First-principles data

r2SCAN run on orthorhombic Ga4RhRu3 [No. 47] finished: elastic constant C44 = 81.8 GPa, elastic constant C55 = 115 GPa, elastic constant C66 = 115 GPa